LDA gives monoclinic Cu₂SiS₃ (Cc) (compare: mixture) a volume in LDA of 16.57 Å³ per atom and a formation energy in LDA of -0.525 eV per atom. LDA predicts that Ir₃RhS₆ (R3) (compare: mixture) has a volume in LDA of 15.74 Å³ per atom and a formation energy in LDA of -0.546 eV per atom.